HfZrP2ICl, free-standing 2D crystal
functional: DFT (PBE)
remark: doubtful: it includes the strain energy of another functional's geometry
formation energy: -1.0 eV atom⁻¹

hexagonal WSeTe [P6_3mc]
functional: DFT-LDA
theoretical widest band gap in the vicinity of the Fermi level: 0.744 eV
theoretical energy gap between occupied and unoccupied states: 0.744 eV